crystal; space group; case; method; remark; result
tetragonal Zr2BiO2; I4/mmm; -; SevenNet-l3i5 (machine-learned potential); -; lowest optical phonon at the zone centre (negative if imaginary) 80.91 cm⁻¹
rhombohedral Pt3Se4; R-3m; neutral N at an interstitial site (N_i), 28-atom cell; r2SCAN+rVV10; -; largest shift of a host atom 0.521 Å
(1 0 0)-oriented orthorhombic SrZnGa2Sn surface; Imm2; 8.9 Å film; rMS-RPBEl; doubtful: it includes the strain energy of another functional's geometry; surface energy 0.55 J/m²
211 MAX phase Nb2AlC; -; Ca substituting for Nb (Ca_Nb), 1 in 16; HSE06 hybrid DFT; -; density of states within about 0.4 eV of the Fermi level 0.282 states/eV per atom